Simulation summary

Formula, Space group, Case, measured, Method, Result
ordered PtS1.5Se0.5, -, 2D slab, -, WC, electron affinity 4.48 eV
ordered MgGe0.5Sn0.25Si0.25N2, No. 5, -, -, r²SCAN, mean electron effective mass 0.26 electron masses
ordered Mg0.5Zn0.5SiSbAs, No. 5, -, -, r²SCAN, volume 25.5 Å³ per atom
Y2NiGe, No. 11, -, -, PET-OMat-S (machine-learned potential), shear modulus (Hill average) 35.90 GPa; Young's modulus (Hill average) 92.82 GPa; Poisson's ratio (Hill average) 0.293; longitudinal speed of sound in a polycrystal 4.560 km/s; transverse speed of sound in a polycrystal 2.469 km/s; elastic Debye temperature 293.7 K
ordered W0.5Mo0.5Ge0.25Si1.75, No. 8, "neutral Mo vacancy (V_Mo), 36-atom simulation cell", -, r²SCAN, density of states within about 0.4 eV of the Fermi level 0.123 states/eV per atom
GdAu2Si2, I4/mmm, "(100) surface, 4.2 Å film", -, PBEsol+SOC, surface energy 1.26 J/m²
LiInSe2, No. 141, "substitutional Cl impurity at the Se site (Cl_Se), 1-in-16 replacement", undoped LiInSe2 (Pna21): band gap = 2.86 eV, r²SCAN+rVV10, theoretical widest gap near the Fermi level 0.465 eV; theoretical gap between filled and empty levels 0.000 eV
Sc3GaN, No. 221, "neutral N vacancy (V_N), 35-atom simulation cell", -, HSE06, density of states within about 0.4 eV of the Fermi level 0.492 states/eV per atom
ordered Cs2SeTe0.5S1.5, No. 1, -, -, GGA-PBEsol, theoretical band gap 0.77 eV
Ca3UO6, No. 148, "substitutional Sc impurity at the Ca site (Sc_Ca), 1-in-12 replacement", -, LDA+U, net spin moment of the cell 1 μB; largest spin moment on one atom 0.804 μB
sinoite (Si2N2O), -, "substitutional Ir impurity at the Si site (Ir_Si), 1-in-24 replacement", -, LDA, net spin moment of the cell 1.001 μB; largest spin moment on one atom 0.524 μB
HfTaS2Se2, No. 8, "2D slab, layer number N = 1", -, rVV10, density of states within about 0.2 eV of the Fermi level 0.405 states/eV per atom